Task: estimate the HSE06 ΔSCF on r2SCAN+rVV10 geometries result for a surface Hf atom (bonded to 5 O, and to O of the adsorbate; 1.4 Å below the adsorbate-free surface's top heavy atom) beside reacted atomic O (turned into H2NO (with NH2 from the slab, on Hf)) on aminated monoclinic HfO2(001), with 3.8 bridging NH2 and 3.8 bridging OH per nm² (coverage 0.95 per nm²) (remark: its lab check passed, but had no case like this; the surface is metastable, as it has a lower form; other products may be lower; less sure for a transition metal in a compound).
Answer: Hf 4f7/2 chemical shift referenced to the substrate's own Hf 4f7/2 line -0.12 eV